AlN(10-10) (P6_3mc)/6H SiC(10-10) interface / r2SCAN+rVV10 with HSE06 band edges / barrier height for holes going from the film to the substrate: -1.87 eV / barrier height for electrons going from the substrate to the film: 0.864 eV
RbF(100) (Fm-3m)/La4Ti3O12(10-14) (R-3) interface / r2SCAN+rVV10 with HSE06 band edges / barrier height for holes going from the film to the substrate: -3.30 eV / barrier height for electrons going from the substrate to the film: -0.0528 eV
SnF3(111) (Fm-3m)/4H SiC(0001)A interface / r2SCAN+rVV10 with HSE06 band edges / barrier height for holes going from the film to the substrate: 0.563 eV / barrier height for electrons going from the substrate to the film: 1.39 eV
MgSb2O6(100) (P4_2/mnm)/GaN(100) (F-43m) interface, lattice match 2 / r2SCAN+rVV10 with HSE06 band edges / barrier height for holes going from the film to the substrate: -1.07 eV / barrier height for electrons going from the substrate to the film: -0.801 eV
Cu2O(110) (Pn-3m)/BN(110) (F-43m) interface / r2SCAN+rVV10 with HSE06 band edges / barrier height for holes going from the film to the substrate: 1.77 eV / barrier height for electrons going from the substrate to the film: -2.07 eV
Rb3AuO(100) (Pm-3m)/SnO(001) (P4/nmm) interface / r2SCAN+rVV10 with HSE06 band edges / barrier height for holes going from the film to the substrate: -1.03 eV / barrier height for electrons going from the substrate to the film: -0.304 eV
Fm-3m Li2Te(110) on F-43m GaN(110) / r2SCAN+rVV10 with HSE06 band edges / barrier height for holes going from the film to the substrate: 1.11 eV / barrier height for electrons going from the substrate to the film: 1.03 eV
Fm-3m NaF(100) on Fm-3m Mg2Sn(111), fit 3 / r2SCAN+rVV10 with HSE06 band edges / barrier height for holes going from the film to the substrate: -6.98 eV / barrier height for electrons going from the substrate to the film: 1.82 eV
P2/c MgWO4(010) on Pnma SrCaSi(100) / r2SCAN+rVV10 with HSE06 band edges / barrier height for holes going from the film to the substrate: -4.36 eV / barrier height for electrons going from the substrate to the film: -0.388 eV
GaAs(100) (F-43m)/OsP2(101) (Pnnm) interface / r2SCAN+rVV10 with HSE06 band edges / barrier height for holes going from the film to the substrate: -0.0695 eV / barrier height for electrons going from the substrate to the film: -0.140 eV
P63/mmc LiO(0001) on I41/a CaMoO4(101) / r2SCAN+rVV10 with HSE06 band edges / barrier height for holes going from the film to the substrate: 1.97 eV / barrier height for electrons going from the substrate to the film: 1.51 eV
KCl(100) (Fm-3m)/Cs2HgO2(001) (I4/mmm) interface / r2SCAN+rVV10 with HSE06 band edges / barrier height for holes going from the film to the substrate: -1.78 eV / barrier height for electrons going from the substrate to the film: 1.40 eV
PbSe(100) (Fm-3m)/BaS3(001) (P-42_1m) interface / r2SCAN+rVV10 with HSE06 band edges / barrier height for holes going from the film to the substrate: 1.86 eV / barrier height for electrons going from the substrate to the film: -0.281 eV
R-3c GaF3(01-12) on Pbca HfO2(001), fit 2 / r2SCAN+rVV10 with HSE06 band edges / barrier height for holes going from the film to the substrate: -2.49 eV / barrier height for electrons going from the substrate to the film: -0.737 eV
ThO2(110) (Fm-3m)/WS2(0001) (P6_3/mmc) interface / r2SCAN+rVV10 with HSE06 band edges / barrier height for holes going from the film to the substrate: -0.609 eV / barrier height for electrons going from the substrate to the film: 3.92 eV
Cs2HgO2(001) (I4/mmm)/GeTe(11-20) (R3m) interface / r2SCAN+rVV10 with HSE06 band edges / barrier height for holes going from the film to the substrate: -0.169 eV / barrier height for electrons going from the substrate to the film: 2.53 eV